Calculated properties

Within EV93, CaCu2S2 (P-3m1) is found to have a theoretical band gap of 1.53 eV.